First-principles data

[RPBE on rescaled PBEsol geometries] Ru (space group P63/mmc), adsorbed atomic C on the (0001) surface, unreconstructed, with the A step (close-packed, with a square microfacet), on the vicinal (01-19) surface with terraces 10.5 Å wide on average, between A and B steps in turn, one C per 8.1 Å of step, with C at the step, bonded to 2 Ru of the step's edge and 2 Ru of the step's foot (remark: not checked against measurements): energy relative to the most stable terrace site = -0.03 eV
[GGA-PBEsol] Cu (space group #225), O atom adsorption on the (111) surface, unreconstructed vicinal (332), close-packed B-type steps (triangular microfacet), terrace width 11.7 Å, one O per 7.6 Å of step length, O in an fcc site at the step, bound to 2 step-edge and 1 terrace Cu (remark: not checked against measurements): energy relative to the most stable terrace site = -0.29 eV